When the (013) surface of LiSi6N4 (P1) is calculated with r2SCAN, the specific surface energy is 1.68 J m-2. We ran r2SCAN on HfCo2Si2 (P4/nmm) and found that its rms electron velocity at the Fermi level is 3.88 10⁵ m/s, its plasma frequency along the a axis is 4.13 eV, its plasma frequency along the b axis is 4.13 eV and its plasma frequency ωp along c is 2.65 eV. When MgGe(BO3)2 (R-3) (compare: mixture) is calculated with RPBE, the RPBE equilibrium volume is 9.33 Å³/atom and the energy of formation E_f at the RPBE level is -2.084 eV per atom. When Fe2MnGa (P21/m) is calculated with r2SCAN, the net spin moment is 2.08 μB/atom. When the Sb(BF4)F4 (131) surface (Cmcm) is calculated with r2SCAN+rVV10, the specific surface energy is 0.13 J m-2. We ran r2SCAN on TiIrGe (Pnma) and found that its modulus of elasticity in shear is 82 GPa and its Young's modulus is 217 GPa. When ZnRe2O8 (P-3m1) is calculated with r2SCAN, the formation energy per atom is -1.75 eV per atom. We ran r2SCAN on CaIr2Si2 (Pnma) and found that its theoretical E_gap is 0.00 eV. When BaIr2Al9 (P6/mmm) is calculated with r2SCAN, the K0 is 93 GPa. When Li2SrBr4 (Imma) is calculated with r2SCAN+U ΔSCF, scaled to measurement, the energy of the first 4f → 5d absorption band of Eu²⁺ is 2.88 eV and the photon energy of the Eu²⁺ 5d–4f luminescence is 2.51 eV. We ran HSE06 on In2HfBr6 (Fm-3m) and found that its theoretical E_gap is 3.91 eV. When La3Nb2N6 (I4/mmm) (spin polarization neglected) is calculated with r2SCAN, the formation energy per atom is -1.57 eV per atom.